DFT results

According to r²SCAN + SOC, Au3K2 (No. 71) (r2SCAN structure, axes a < b < c) has a specific Sharvin conductance, (111) plane of 0.319 ×10¹⁵ S/m².
At the r²SCAN-D4//ωB97X-D3(BJ) level, the gas-phase dissociative electron attachment e⁻ + GeH2(OMe2) → GeH(OMe2) + H⁻ (remark: not checked against measurements) shows an Eth (thermochemical, 0 K) of 2.25 eV.
According to r²SCAN+rVV10, an adsorbed iron cluster of 5 atoms on single-layer WSe2 (lowest heaped or upright form) has a closest Fe···Fe contact within the cluster of 2.31 Å, a shortest distance to a surface Se atom of 2.43 Å, a net atomic charge summed over the cluster, Bader method of 0.77 e, a μ_spin(cluster), Hirshfeld of 15.8 μB and an adhesion energy from a single-point free-cluster reference at the supported geometry (positive if bound) of 2.09 eV.
At the LDA on r²SCAN+rVV10 geometries level, a free-standing (001) film of 5 cation layers cut from β (C2/m) Ga2O3 (indexed on a 12.2 × 3.0 × 5.8 Å cell, bare) (remark: not checked against measurements) shows a surface energy σ (mean of both faces) of 1.63 J/m^2, an energy relative to the bulk β (C2/m) phase of 379.4 meV per cation and an absolute vacuum-level difference between the two surfaces of 0.12 eV.
According to r²SCAN+rVV10, EtI adsorbed on Si(100)-(2×1), with one H on each dimer atom (coverage 0.85 per nm², intact) has a Q_Bader(adsorbate), net of 0.01 e and a vacuum-level change caused by the adsorbate of -0.22 eV.
At the harmonic transition-state theory on RPBE//rev-vdW-DF2 level, Al(N(CH3)2)2Br* → Al(N(CH3)2)Br* + N(CH3)2* on the Al-terminated Al3Ti(110) surface shows a log10 k_fwd (s⁻¹) at 200 °C of 4.6, a log10 k_fwd (s⁻¹) at 300 °C of 6.1, a log10 k_fwd (s⁻¹) at 400 °C of 7.2, a lg(k_rev/s⁻¹) at 300 °C, site-normalised, unit coverages of 3.9 and a log₁₀ of the surface reaction probability per collision from the gas phase at 300 °C of -2.8.
According to r²SCAN+rVV10, a single Mo atom on free-standing graphene with a mono-H-terminated divacancy (4 rim atoms, one H each) (remark: this method missed its lab check) has a saddle-point energy for permeation relative to the free atom of 1.66 eV, a relative energy of the pass-through transition state (zero: Mo atom in its bulk) of 7.65 eV and an energy at the through-sheet saddle point with respect to an adatom on the defect-free sheet of 1.96 eV.
At the B3LYP-D4/C-PCM with no outer waters level, aqueous [Ir(NO3)(H2O)5]²⁺ (octahedral, singlet, ligand bound by 1 O; ligand, in any protonation state: nitrate) shows an Ir–ligand bond length (O donor) of 2.034 Å, a length of the shortest Ir–OH₂ bond of 2.060 Å and a longest Ir–OH2 bond length of 2.070 Å.
According to DFT-r2SCAN, a junction of two C11b MoSi2(110) leads separated by 3 atomic planes of Ta-terminated NaCl-type TaN(111) (listed from the bottom up, matched at 3:7:3 surface cells, strained by up to 3.3%, each crystal's close-packed rows turned from the last one's by 19° then 19°) (remark: an idealized interface) has a net QTAIM charge per unit area of the lower MoSi2 of -3.6 e/nm², a total Bader net charge of the TaN divided by cross-sectional area of 7.3 e/nm² and a net Bader charge per unit area of the upper MoSi2 of -3.7 e/nm².
At the optB88-vdW//rev-vdW-DF2 level, CH3OH* → CH3O* + H* on the Si-terminated NbSi2(10-12) surface (remark: the same calculation in rev-vdW-DF2 missed its lab check) shows an activation energy from the adsorbed reactant of 0.43 eV and an energy of the activated complex relative to the reactant in the gas phase of -0.20 eV.
At the harmonic transition-state theory on RPBE//rev-vdW-DF2 level, Al(CH3)Cl2* dissociation to Al(CH3)Cl* + Cl* at the (0001) surface of ruthenium (remark: the path may not begin at the reactant's pose; no saddle, as the path falls straight to the products) shows a lg(k_rev/s⁻¹) at 300 °C, site-normalised, unit coverages of 10.0 and a log₁₀ of the surface reaction probability per collision from the gas phase at 300 °C of 0.0.
According to rev-vdW-DF2 on r²SCAN+rVV10 geometries, Pd adatom on a free-standing 1H-MoTe2 monolayer containing a single top-layer Te vacancy (remark: not checked against measurements) has an Ea for penetration of the sheet from above, from the landing site of 3.25 eV and a permeation barrier through the sheet from the lower side, relative to the adsorption site where the atom lands of 1.26 eV.
At the r²SCAN+rVV10 level, the reaction Al-O + H2O → Al-OH + H-O of one molecule with one Al-O bond in amorphous Zr2Al2O7 (at one 1.81 Å bond picked as typical, with the attacked Al bonded to 5 O, and the leaving O to 1 Al and 2 Zr at angles of 112° and 133° to the bond, with the molecule beside it, before it reacts) (remark: a learned potential made the glass; other bonds change too) shows an Al(attacked)–O(leaving) distance of 1.85 Å, a d(Al–O) between the attacked atom and the O from the molecule of 2.50 Å, a r(O_mol···H_transferred) of 0.98 Å and a separation between the departing oxygen and the hydrogen being transferred of 1.81 Å.
At the PBEsol ΔSCF on r²SCAN geometries level, O on S's site next to O on S's site in 2H-MoS2 (P63/mmc) (2H polytype, at the measured lattice, charge 0, atom: S with 3 Mo at 2.39 to 2.41 Å, 5.5 Å from the defect) (remark: such values missed their lab check, which had only other elements) shows a S 2p core-level binding energy shift from the defect-free crystal of 0.05 eV.
At the transition-state theory on ωB97M-V//r²SCAN+rVV10 level, the reaction [C3H7O]* + HfCp(NMe2)3 → NMe2* + [C3H7O]Hf(C5H5)(NMe2)2 (HfCp(NMe2)3 = (cyclopentadienyl)tris(dimethylamido)hafnium) at a full inhibitor layer of isopropanol (bound by iPrOH + OH* → C3H7O* + H2O; 5.0 per nm²), less one molecule per cell, on amorphous HfO2 with 6.7 OH per nm² (1.19 nm² cell, gas at 10 Pa) (remark: not checked against measurements; from a constrained structure, not a true saddle; one patch of a glass that a learned potential made; the final products' energy is unknown; with estimated vibrations) shows a log10 of net reaction events per site per second at 150 °C, disregarding competing reactions of -44.0, a log10 of net reaction events per site per second at 250 °C, disregarding competing reactions of -37.0 and a log10 of net reaction events per site per second at 350 °C, disregarding competing reactions of -32.2.
According to DFT-r2SCAN, Mg on the Al site of an amorphous Al2O3 film stacked between Ru(0001) electrodes (2.4 Å from the electrode's outer plane at interface 1, at a site bonded to 3 O + 2 Ru, 10.5×10¹³ per cm²) (remark: one site in one model) has a Bader electrons gained by the electrode from the defect of -0.39, a Mg–O bond length, the shortest bond of the Mg atom of 1.9 Å and a net Bader charge of the Mg atom of 1.70 e.
At the optB88-vdW//rev-vdW-DF2 level, the reaction MoF2* + H* → MoF* + HF* on Mo(111) (remark: the same calculation in rev-vdW-DF2 missed its lab check) shows an E_act vs. separately adsorbed reactants of 1.77 eV.
At the scalar-relativistic Hartree-Fock level, an isolated system of one neutral selenium atom and one neutral lutetium atom (lowest electronic state found, spin-unrestricted) (remark: unlike r2SCAN's) shows a Nα − Nβ at R = 1.2 Å of 3.
According to optB88-vdW//rev-vdW-DF2, the reaction Ir(EtCp)* → Ir* + (EtCp)* on Al/Ir-terminated IrAl(110) (remark: the same calculation in rev-vdW-DF2 missed its lab check; the barrier may be too low, as DFT didn't follow the whole path; a much lower path may exist; DFT didn't follow the whole path) has an activation energy from the adsorbed reactant of 2.26 eV.
At the DFT-HSE06 level, Cl on O's site in Pb2ZrTiO6 (R3m) (on the 9b site with 1 Ti + 1 Zr neighbours at a mean 2.05 Å) (remark: this charge state isn't settled) shows a d_min(Cl–Ti), q = +1 of 2.35 Å, a Cl displacement from the ideal lattice site, charge state +1 of 0.23 Å, a d_min(Cl–Ti), q = 0 of 2.29 Å and a Cl displacement from the ideal lattice site, charge state 0 of 0.26 Å.
According to DFT-r2SCAN, a Mg substitutional on Si in 4H-SiC (No. 186) (4H polytype, charge -2, C3v symmetry) has a mean Mg–C distance (defect Mg to 4 C neighbours) of 2.082 Å and a total spin magnetic moment of 0 μB.
According to DFT-r2SCAN, an O atom (bonded to 2 In and 1 Ga; 3.09 Å from the defect) at interstitial H (charge -1; as H on metal; nearest metals Ga at 1.5 Å, Ga at 3.0 Å, In at 3.0 Å, Ga at 3.1 Å and Ga at 3.2 Å) in In-Ga-O in the amorphous phase (In:Ga at. ratio 3:1) (remark: such values missed their lab check; a learned potential made the glass; usually not the lowest form at this charge) has a ¹⁷O C_Q of 4.97 MHz and a quadrupole asymmetry parameter η of 0.35.
At the scalar-relativistic PBE0 level, an isolated system of one neutral hydrogen atom and one neutral tungsten atom (lowest electronic state found, relative to the separate atoms) (remark: not checked against measurements; lacks spin-orbit coupling, which matters here) shows an interaction energy ΔE_int at 1 Å of 7.955 eV, an interaction energy ΔE_int at 1.1 Å of 3.722 eV, an interaction energy ΔE_int at 1.2 Å of 0.986 eV, an interaction energy ΔE_int at 1.3 Å of -0.757 eV and an interaction energy ΔE_int at 1.4 Å of -1.829 eV.
According to PBEsol on rescaled r²SCAN geometries, a freestanding nanowire (growth direction [010], diameter 0.75 nm) of RhSi (No. 62) (10 atoms per repeat, as Rh5Si5) (remark: this method missed its lab check on elements' work functions) has a Φ of 4.37 eV.
According to DFT-PBEsol, Ni2ZrAl (Fm-3m) (remark: not checked against measurements; the lattice has imaginary phonons at 295 K in one or more functionals) has a ρ₀ × λ, isotropic constant electron mean free path of 9.36 ×10⁻¹⁶ Ω m².
According to DFT-r2SCAN, MgAg2In (Fm-3m) (r2SCAN structure) (remark: the lattice has imaginary phonons at 295 K in one or more functionals) has a ρ₀ × λ, isotropic constant electron mean free path of 12.1 ×10⁻¹⁶ Ω m².
According to transition-state theory on HSE06-D3(BJ)//r²SCAN+rVV10, the reaction O-H* + Ru(EtCp)2 → O-Ru(EtCp)* + EtCpH (Ru(EtCp)2 = bis(ethylcyclopentadienyl)ruthenium) at a full inhibitor layer of butyl(dimethylamino)dimethylsilane (bound by SiMe2(nBu)(NMe2) + H* → SiC6H15* + C2H7N; 2.1 per nm²), less one molecule per cell, on a-SiO2 slab with 4.1 surface OH per nm² (1.45 nm² cell, gas at 10 Pa) (remark: not checked against measurements; one patch of a glass that a learned potential made; the separated products may be too high; the slab has a lower form; with estimated vibrations) has a kB T² d ln k_des/dT for the gaseous product at 250 °C of 1.12 eV and a log10[k_des(product) (s⁻¹)] at 250 °C of 6.1.
At the HSE06 (partly with r²SCAN force constants) + T-matrix and Boltzmann transport level, a Sc substitutional on In in GaInZnO4 (No. 160) (ordered model, neutral, 1e20 defects/cm³) (remark: the same calculation in r2SCAN missed its lab check; the real, disordered material conducts heat much less well) shows an average inverse phonon lifetime due to defects at 0.5 THz of 0.0055 ns⁻¹, an average inverse phonon lifetime due to defects at 1 THz of 0.087 ns⁻¹, an average inverse phonon lifetime due to defects at 1.5 THz of 0.47 ns⁻¹, an average inverse phonon lifetime due to defects at 2 THz of 1.3 ns⁻¹, an average inverse phonon lifetime due to defects at 3 THz of 19 ns⁻¹ and an average inverse phonon lifetime due to defects at 4 THz of 14 ns⁻¹.
According to RPBE//r²SCAN+rVV10, the ligand transfer F* + Al(CH3)3 → CH3* + AlF(CH3)2, which hands CH3 to a top Zn atom (originally bonded to 5 F) on ZnF2(110) surface (1.65 nm² cell) (remark: r2SCAN+rVV10 missed its lab check on barriers; a lower path may exist; no saddle was found; the barrier may be largely the molecule's release from another site) has a forward activation barrier starting from the adsorbed reactant of 0.19 eV.
According to rev-vdW-DF2, Si(nPr)(OMe)3 adsorbed on bare Cu(111) (coverage 0.67 per nm², intact) (remark: the same calculation in r2SCAN+rVV10 missed its lab check) has an adsorption energy, defined as E(adsorbate/surface) − E(surface) − E(free adsorbate) of -0.94 eV.
At the PBEsol + a Boltzmann size-effect model level, B19 RhMo ((110) top surface, current in that plane and perpendicular to [001], single crystal with fully diffuse surfaces) (remark: not checked against measurements; its bulk resistivity comes from a calculation that missed its lab check; the lattice has imaginary phonons at 295 K in one or more functionals) shows a thin-film resistivity at 295 K and 5 nm thickness of 18.6 uOhm cm, a thin-film resistivity at 295 K and 10 nm thickness of 14.6 uOhm cm and a thin-film resistivity at 295 K and 20 nm thickness of 12.6 uOhm cm.
At the LDA on PBEsol geometries level, randomly placed P atoms on Si sites in CoSi (P213) (12.0 per 100 lattice sites, or 24% of the Si sites) shows a N(EF) of 0.52 states/(eV atom).